DFT results

Ru (0001), bare, reaction C6H18NSi2* + H2O → SiMe3(NHSiMe3) + OH* at a full inhibitor layer of hexamethyldisilazane (bound by SiMe3(NHSiMe3) → Si2C6H18N* + ½ H2; 1.9 per nm²), 1.57 nm² cell, gas at 10 Pa
functional: transition-state theory on optB88-vdW//r²SCAN+rVV10
remark: r2SCAN+rVV10 missed its lab check on layers' densities and losses
Arrhenius activation energy E_a with the adsorbed state as initial state, T = 250 °C: 0.70 eV
log10 of the rate constant from the adsorbed state in s⁻¹ at 250 °C: 6.7
log10 k_r (reverse reaction, k_r in s⁻¹) at 250 °C: 5.2
Arrhenius activation energy of the gaseous product's desorption step, 250 °C: 1.04 eV
log10[k_des(product) (s⁻¹)] at 250 °C: 7.4
log10 of the reaction probability per surface collision at 250 °C: -6.2